Compound & Symmetry & Case & Method & Remark & Result \\
\hline
Rh$_{2}$CuAl$_{3}$ & P4/mmm, No. 123 & - & PET-OMat-S (machine-learned potential) & - & shear modulus (Hill average) 73.83 GPa; Young's modulus (Hill average) 191.7 GPa; elastic constant C11 239.9 GPa; elastic constant C12 110.7 GPa; elastic constant C13 132.0 GPa; elastic constant C33 197.0 GPa \\
SnGe$_{2}$Si$_{3}$N$_{8}$ & Pm, No. 6 & neutral point defect Vac$_{\mathrm{Ge}}$ (site 2 of 2), 28-atom simulation cell, with respect to the elemental phases & r²SCAN & - & formation energy 8.87 eV \\
Nb$_{2}$Al$_{3}$Pt$_{3}$ & Pmmn, No. 59 & - & r2SCAN+D3(BJ) & - & volume 15.4 Å³ per atom \\
NbMoSi(001) & Pnma, No. 62 & 16.1 Å thin film & SCAN+rVV10 & doubtful: it includes the strain energy of another functional's geometry & surface energy 2.79 J/m² \\
Mg$_{3}$In$_{2}$Ga & Cmmm, No. 65 & - & GGA-PBEsol & - & volume 21.2 Å³ per atom \\
Cs$_{2}$SnF$_{6}$ (cesium hexafluorostannate) & Fm$\bar{3}$m, No. 225 & - & HSE & - & formation energy -2.86 eV per atom \\
TiCoSi & P$\bar{6}$2m, No. 189 & point defect Fe$_{\mathrm{Co}}$, site fraction 1/9 & r²SCAN & - & lattice constant a 5.975 Å; lattice constant c 3.702 Å; mean distance from the doped site to its 12 nearest neighbours 2.606 Å; change in volume per atom 0.081 % \\
LaPt$_{4}$Ni & P$\bar{3}$1m, No. 162 & neutral point defect Vac$_{\mathrm{Pt}}$ (8-fold site), supercell size: 36 atoms & r2SCAN+SOC & - & density of states within about 0.4 eV of the Fermi level 0.739 states/eV per atom \\